First-principles data

Q: What does ensemble Monte Carlo (on r2SCAN's valleys corrected by HSE06, with an input set by hand) give for GaSnS3 (P-31m, No. 162) (bands: hse06, direction: fastest, kelvin: 300, field: 100, length: 50, height: 0.94) (remark: with an input chosen by hand, with the atoms held under strain)?
A: The maximum drift velocity of electrons is 1.622 10⁷ cm/s, the field at which electrons reach 90% of their maximum velocity is 31 kV/cm, the field at the electrons' peak velocity is 42 kV/cm, the fall of the electrons' velocity between the field of its maximum and twice that field is 31 %, the mean velocity of electrons over their first 50 nm at 100 kV/cm is 2.66 10⁷ cm/s and the electron mobility along the field by Monte Carlo is 590 cm²/(V s).

Q: What does ensemble Monte Carlo (on r2SCAN's valleys corrected by HSE06, with an input set by hand) give for BaCuScSe3 (Cmcm, No. 63) (bands: hse06, direction: fastest, kelvin: 300, field: 100, length: 50, mass: 0.4) (remark: with an input chosen by hand)?
A: The maximum drift velocity of electrons is 0.83 10⁷ cm/s, the field at which electrons reach 90% of their maximum velocity is 140 kV/cm, the field at the electrons' peak velocity is 180 kV/cm, the fall of the electrons' velocity between the field of its maximum and twice that field is 31 %, the drift velocity of electrons at 100 kV/cm is 0.57 10⁷ cm/s and the mean energy of electrons at 100 kV/cm is 0.069 eV.